[TASK] Cd₃BeS₄ (I-42m): theoretical excess of the least direct gap over the band gap in TASK = 0.00 eV
[r2SCAN+rVV10] HgInAsSe (R3m) (remark: without scattering by electrons): lattice thermal conductivity along a at 300 K by the Boltzmann equation in r2SCAN = 1.74 W/(m K), lattice thermal conductivity along b at 300 K by the Boltzmann equation in r2SCAN = 1.74 W/(m K), lattice thermal conductivity along c at 300 K by the Boltzmann equation in r2SCAN = 0.98 W/(m K), mean lattice thermal conductivity with one isotope of each element at 300 K by the Boltzmann equation in r2SCAN = 1.49 W/(m K), lattice thermal conductivity in its best direction at 300 K by the Boltzmann equation in r2SCAN = 1.74 W/(m K)
[AMSET without the carriers' screening of phonons (r2SCAN's bands fitted to HSE06's, with spin-orbit coupling)] Cd4GeSe6 (Cc): mobility of electrons at 300 K by AMSET = 145 cm²/(V s), peak power factor with electrons at 300 K by AMSET = 2.1 μW/(cm K²), Seebeck coefficient with 10¹⁹ electrons per cm³ at 300 K by AMSET = -111 μV/K, peak figure of merit with electrons at 300 K for an assumed lattice = 0.06, mobility of electrons at 300 K by AMSET along the second-best axis = 137 cm²/(V s), rate at which polar phonons scatter electrons in the pure crystal at 300 K = 66.2 per ps
[DFT-r2SCAN] Sc₂Hf₃Ge₄ (Pnma): shear modulus = 63 GPa, Young's modulus = 159 GPa
[DFT-r2SCAN] Ti₃Au₄ (I4/mmm): energy of formation = -0.5 eV/atom
[DFT-r2SCAN] Ca3Cu6Zn2 (Im-3m): bulk modulus = 67 GPa
[r2SCAN+rVV10] Sn(OH)Cl (C2/m): theoretical band gap = 2.7 eV
[r2SCAN+rVV10] CsAu3Te3 (Pm-3n), (211) surface: work function = 4.7 eV
[DFT-r2SCAN] (110)-oriented Mg₂HgF₆ surface (P4₂/mnm): surface energy = 0.6 J/m2
[r2SCAN+U] HgNiF₆ (R-3): theoretical least direct gap = 1.94 eV
[AMSET without the carriers' screening of phonons (r2SCAN's bands fitted to HSE06's, with spin-orbit coupling)] rock-salt BaTe: mobility of holes at 600 K by AMSET = 8 cm²/(V s), peak power factor with holes at 600 K by AMSET = 5.0 μW/(cm K²), Seebeck coefficient with 10¹⁹ holes per cm³ at 600 K by AMSET = 382 μV/K, peak figure of merit with holes at 600 K for an assumed lattice = 0.23, mobility of holes at 600 K by AMSET along the second-best axis = 8 cm²/(V s), rate at which polar phonons scatter holes in the pure crystal at 600 K = 369.1 per ps
[r2SCAN+rVV10] BiInTe (Pbam): energy of formation = -0.3 eV/atom